{"formula": "Pb4Cd2S3Se3", "sg": "C2/m", "xc": "PET-OMat-S (machine-learned potential)", "ΔEf [eV/atom]": -0.52}
{"formula": "monoclinic Sn2Se3Te", "sg": "Pm", "case": "two-dimensional (2D) nanosheet, 2 layers", "xc": "HSE06+D3", "mean nearest-neighbour distance [angstrom]": 2.734, "thickness between the outermost atoms [angstrom]": 9.818, "average layer spacing d_avg [angstrom]": 6.473}